Simulation summary

When Al2Ag2STe3 (space group P1, #1) (P1 order with 42% unlike pairs) is calculated with AM05 (remark: doubtful: it includes the strain energy of another functional's geometry), the E_f is -0.4 eV atom⁻¹.